Simulation summary

DFT (r2SCAN) predicts that Fe₄Rh (I4/m, #87) has a states at the Fermi level per eV per atom of its element (Fe 3d) of 0.39 and a states at the Fermi level per eV per atom of its element (Rh 4d) of 0.23.